Calculated properties

| Formula | Symmetry | Theory | V/N [Å^3/atom] |
|---|---|---|---|
| In2AlGaN3As | Pm | PET-OMAD-S (machine-learned potential) | 15.5 |